Q: What does vdW-DF3-opt1 give for AgSbTe$_{2}$ (silver antimony telluride) (space group #65)?
A: The N(E) within ~0.2 eV of E$_{F}$ is 0.426 states/eV per atom.

Task: estimate the DFT-PBEsol result for Cd$_{2}$S$_{2}$SeSn (space group #107) (biaxial ε$_{∥}$ = +1.5%, (110) plane).
Answer: N(E) within ~0.2 eV of E$_{F}$ 0.172 states/eV per atom, strain energy 3.707 meV atom⁻¹ and ⟨σ$_{∥}$⟩ (tension positive) 1.889 GPa

Q: What does r²SCAN+rVV10 give for Se$_{4}$SnTe$_{2}$W$_{2}$ (space group #156)?
A: The N(E) within ~0.2 eV of E$_{F}$ is 0.233 states/eV per atom.

Q: What does DFT-PBEsol give for Au$_{2}$Ga$_{3}$Zn$_{3}$ (space group #155)?
A: The N(E) within ~0.2 eV of E$_{F}$ is 0.195 states/eV per atom.

Q: What does DFT-r2SCAN give for InRu$_{2}$Y$_{3}$ (space group #123)?
A: The N(E) within ~0.2 eV of E$_{F}$ is 0.505 states/eV per atom.

Task: estimate the DFT (LDA) result for Ir7Sb (space group Fm-3m) (on the lattice of Pt7Sb).
Answer: N(E) within ~0.2 eV of E$_{F}$ 0.853 states/eV per atom

Q: What does rSCAN give for Cd$_{2}$Hg$_{2}$KSb$_{3}$ (space group #166)?
A: The N(E) within ~0.2 eV of E$_{F}$ is 0.042 states/eV per atom.

Task: estimate the WC result for InPd$_{7}$ (space group #139).
Answer: N(E) within ~0.2 eV of E$_{F}$ 1.281 states/eV per atom

Task: estimate the DFT-PBEsol result for MgZnIn2 (space group R-3m) (remark: doubtful: the k-mesh, or the interpolation on it, may be too coarse).
Answer: N(E) within ~0.2 eV of E$_{F}$ 0.325 states/eV per atom

Task: estimate the DFT-PBEsol result for Ru2NiPdSi2 (space group P4/mmm).
Answer: N(E) within ~0.2 eV of E$_{F}$ 0.821 states/eV per atom, shear modulus (VRH average) 90.97 GPa, Young's modulus (Voigt–Reuss–Hill average) 240.6 GPa, elastic stiffness coefficient c$_{11}$ 321.4 GPa, elastic stiffness coefficient c$_{12}$ 180.5 GPa and elastic stiffness coefficient c$_{13}$ 171.1 GPa

Task: estimate the DFT-r2SCAN result for MnSb$_{2}$Sc$_{3}$Zr$_{3}$ (space group #189) (2 GPa).
Answer: N(E) within ~0.2 eV of E$_{F}$ 0.867 states/eV per atom, spin polarization ratio near the Fermi energy 28.24 % and maximum local spin moment 2.182 μ_B

Q: What does DFT-r2SCAN give for Zr3Co2PdAl3 (space group P-62m)?
A: The N(E) within ~0.2 eV of E$_{F}$ is 0.509 states/eV per atom.

Q: What does WC give for La$_{2}$Ni$_{4}$PdSi$_{3}$ (space group #115)?
A: The N(E) within ~0.2 eV of E$_{F}$ is 0.752 states/eV per atom.

Task: estimate the HISS+SOC result for GaMg$_{2}$Zr (space group #139) (at the lattice parameters of ZrIn$_{2}$Ga).
Answer: N(E) within ~0.2 eV of E$_{F}$ 0.668 states/eV per atom and mean carrier speed at the Fermi energy 4.500 10⁵ m/s

Q: What does MS-B86bl give for Mn$_{3}$Ru$_{5}$ (space group #139) (remark: not the ground state)?
A: The N(E) within ~0.2 eV of E$_{F}$ is 0.982 states/eV per atom, the spin polarization ratio near the Fermi energy is -5.13 % and the maximum local spin moment is 2.718 μ_B.

Q: What does DFT-PBEsol give for CrMnMo$_{2}$ (space group #225)?
A: The N(E) within ~0.2 eV of E$_{F}$ is 1.007 states/eV per atom, the mean carrier speed at the Fermi energy is 3.222 10⁵ m/s, the Young's modulus (Voigt–Reuss–Hill average) is 283.9 GPa, the elastic stiffness coefficient c$_{11}$ is 449.8 GPa, the elastic stiffness coefficient c$_{12}$ is 199.7 GPa and the elastic stiffness coefficient c$_{44}$ is 95.64 GPa.

Task: estimate the AM05 result for CoGeV (space group #129).
Answer: N(E) within ~0.2 eV of E$_{F}$ 0.424 states/eV per atom

Task: estimate the r²SCAN+rVV10 result for ScCrW4 (space group Cm) (at 6 GPa).
Answer: N(E) within ~0.2 eV of E$_{F}$ 0.657 states/eV per atom

Task: estimate the HSE06+D3(BJ) result for In$_{2}$S$_{2}$Te (space group #160) (uniaxially strained by -2.25% along [0001]).
Answer: N(E) within ~0.2 eV of E$_{F}$ 0.161 states/eV per atom

Task: estimate the DFT-PBEsol result for Co$_{2}$Ir$_{3}$RhW$_{4}$ (space group #5) (at the lattice parameters of Ru$_{4}$Ir$_{3}$RhCo$_{2}$).
Answer: N(E) within ~0.2 eV of E$_{F}$ 0.816 states/eV per atom

Q: What does DFT-HSE06 give for Al$_{4}$CuPt$_{3}$ (space group #47)?
A: The N(E) within ~0.2 eV of E$_{F}$ is 0.174 states/eV per atom.

Task: estimate the AM05 result for A15 niobium.
Answer: N(E) within ~0.2 eV of E$_{F}$ 1.454 states/eV per atom

Task: estimate the DFT-PBEsol result for Mn6SiGeC2 (space group I-42m) (+3% biaxial strain in the (001) plane) (remark: doubtful).
Answer: N(E) within ~0.2 eV of E$_{F}$ 0.533 states/eV per atom, spin polarization ratio near the Fermi energy -6.39 %, maximum local spin moment 1.634 μ_B, strain energy 28.68 meV atom⁻¹ and ⟨σ$_{∥}$⟩ (tension positive) 13.99 GPa

Task: estimate the DFT-HSE06 result for Cd$_{5}$Sc$_{4}$Ti (space group #123).
Answer: N(E) within ~0.2 eV of E$_{F}$ 0.532 states/eV per atom, spin polarization ratio near the Fermi energy -4.52 % and maximum local spin moment 1.181 μ_B